First-principles data

Within revPBE, Li3Al2 (space group R-3m) is found to have a density of states within about 0.2 eV of the Fermi energy of 0.195 states/eV per atom.